Calculated properties

r2SCAN+rVV10 predicts that the etch step (*O)2SiF2 + ClF3(g) → (*O)SiF3 + *OClF2 (ClF3 breaking the Si-O back bond) on SiO2 (amorphous, F coverage 4.1 nm⁻²) (Si site with initial bond lengths Si-F 1.56, 1.58 Å and Si-O 1.60, 1.61 Å, breaking the 1.61 Å bond, 1.45 nm² cell) (remark: one patch of a glass that a learned potential made; one site of one small amorphous model; the surface is metastable, as it has a lower form) has a change in the cell's outward dipole (at the transition state, from the surface before the step) of 0.28 e Å and a change in the cell's outward dipole (with the products adsorbed, from the surface before the step) of -0.12 e Å.
r2SCAN+rVV10 predicts that the etch step (*Ge)Ge(OH)3 + H2O(g) → *GeH + Ge(OH)4(g) (H2O breaking the last Ge-Ge back bond; once the site has reacted with 2 H2O) on hydrogen-passivated Ge(100)-2×1 surface with one hydrogen atom on each dimer atom (simulation box with 1.28 nm² in-plane area) has a change in the cell's outward dipole (at the transition state, from the surface before the step) of -0.19 e Å, a Hirshfeld charge of the reacting O atom (at the transition state) of -0.14 e and a Hirshfeld charge of the reacting H atom (at the transition state) of 0.12 e.
r2SCAN+rVV10 predicts that the etch step (*Si)2(*SiF)SiF + CF3(g) → (*Si)(*SiF)SiF(CF3) + *Si• (CF3• breaking the Si-Si back bond) on fluorine-passivated Si(100)-2×1 surface with one fluorine atom on each dimer atom (simulation box with 1.18 nm² in-plane area) has a change in the cell's outward dipole (at the transition state, from the surface before the step) of 0.04 e Å, a Hirshfeld charge of the reacting C atom (at the transition state) of 0.24 e and a change in the cell's outward dipole (with the products adsorbed, from the surface before the step) of -0.09 e Å.
r2SCAN+rVV10 predicts that the reaction PH2* + H* → PH* + H2(g) (elimination from an adsorbed fragment; the group's H leaves with the other site's H) at two bonded surface atoms (Ge-PH2 and Ge-H) on otherwise hydrogen-terminated Si(110) surface (simulation box cross-sectional area: 1.25 nm2) has a change in the cell's outward dipole (at the transition state, from the surface before the step) of -0.09 e Å, a Hirshfeld charge of the reacting Ge atom (at the transition state) of 0.06 e and a Hirshfeld charge of the reacting P atom (at the transition state) of 0.01 e.